Computed values

| compound | symmetry | system | theory | result |
|---|---|---|---|---|
| CoCu₂ | P6̄m2, #187 | - | PBEsol | density of states within about 0.2 eV of the Fermi level 0.791 states/eV per atom; spin polarisation near the Fermi level -55.89 %; largest spin moment on one atom 1.560 μB |
| Zr₅ZnSn₃ | P6₃/mcm, #193 | - | HSE06 | density of states within about 0.4 eV of the Fermi level 0.580 states/eV per atom |
| PdSnS | Pca2₁, #29 | S_Pd× center, pure-element reservoirs, 24-atom supercell | r2SCAN | formation energy 1.2 eV |
| Zr₂SnWS₆Se₂ | Cm, #8 | - | r²SCAN+rVV10 | density of states within about 0.4 eV of the Fermi level 0.349 states/eV per atom; energy of mixing from ZrSnS3Se and ZrWS3Se in the Pm structure 2.721 meV/atom |
| Co₅Ni₂Ga | Amm2, #38 | Pb_Ga center, 1 out of 4 | r2SCAN | density of states within about 0.4 eV of the Fermi level 0.808 states/eV per atom; spin polarisation near the Fermi level -60.66 %; largest spin moment on one atom 1.995 μB |
| Zr2NiAsP | P63/mmc | (11-20) surface, 7.6 Å film | PBEsol | density of states within about 0.2 eV of the Fermi level 0.664 states/eV per atom |
| Hf₂TaS₃Te₃ | Cm, #8 | two-dimensional (2D) nanosheet, 2L | r²SCAN+D3(BJ) | cleavage energy 0.4 J/m² |
| chalcopyrite magnesium silicon arsenide | - | Fe_Mg center, 1 out of 10 | r2SCAN | net spin moment of the cell 4 μB; largest spin moment on one atom 3.353 μB |